DFT (r2SCAN) predicts that BaScON (P4/nmm) has a magnetic moment of 0.00 μB per atom.

DFT (r2SCAN) predicts that HfCu4Al8 (I4/mmm) has a magnetic moment of 0.00 μB per atom.

DFT (r2SCAN) predicts that a neutral vacancy on the copper sublattice (V_Cu) in rhombohedral LaCuO3 (Cu-rich chemical potentials) has a formation energy of 4.02 eV.

DFT (r2SCAN) gives ordered W0.75Mo0.25Al2 (C222, no. 21) a formation energy of -0.10 eV per atom.

DFT (r2SCAN) predicts that the (1 1 0) facet of Cd3Sn (Pm-3m, no. 221) has a surface energy of 0.34 J/m².

DFT (r2SCAN) gives the (3 1 0) facet of PdAlO4 (I41md, no. 109) a surface energy of 1.34 J/m².

DFT-LDA gives the (0 1 1) facet of LaPt2Au3 (Imm2, no. 44) a surface energy of 1.51 J/m².

r2SCAN+rVV10 gives PbHg6In8Te20 (I-4) a volume of 35.1 Å³ per atom.

r2SCAN+rVV10 gives AgSb2Te3Cl (P21/m, no. 11) a volume of 28.9 Å³ per atom.

r2SCAN+rVV10 predicts that cinnabar HgTe (P3121) has a bulk modulus of 27 GPa. As measured, HgTe (F-43m) has a bulk modulus of 45.5 GPa.

DFT (r2SCAN) predicts that Ti2MnRu3Si2 (P-4m2, no. 115) has a formation energy of -0.79 eV per atom.

DFT (r2SCAN) gives the (0 0 1) facet of BaBeSiO2F4 (P-1, no. 2) a surface energy of 0.04 J/m².